First-principles data

mBEEF gives tetragonal Al<sub>2</sub>Te<sub>2</sub>Se [I4<sub>1</sub>md, no. 109] a volume of 35.2 Å³/atom.
DFT-PBEsol predicts that the (001) facet of monoclinic CsAuTeSe<sub>2</sub> [C2/c, no. 15] (7.3 Å thick film) has an ionization potential of 4.65 eV.
optB88-vdW gives the (110) facet of tetragonal Pd<sub>5</sub>Ag [P4/mmm, no. 123] (11.7 Å thick film) (remark: doubtful) a density of states within about 0.2 eV of the Fermi level of 1.659 states/eV per atom.
DFT (LDA) predicts that the point defect V<sub>C</sub><sup>0</sup> in rhombohedral Zr<sub>3</sub>TaC<sub>2</sub>N<sub>2</sub> [R-3m, no. 166] (32-atom cell, μ<sub>i</sub> = μ<sub>i</sub>(pure element)) (remark: doubtful: it includes the strain energy of another functional's geometry) has a formation energy of 1.37 eV.